Computed values

rhombohedral Mo3Se3I in R-3 by r²SCAN -> ρ_calc 6.63 g cm⁻³, energy relative to competing phases -5 meV atom⁻¹, cohesive energy Ec 4.26 eV atom⁻¹, Fermi-level density of states 0.41 per eV per atom